{"formula": "Al2 C3 N1 O2 Ti8", "sg": "Cm", "xc": "MACE-MPA-0 (machine-learned potential)", "volume [Å³ per atom]": 12}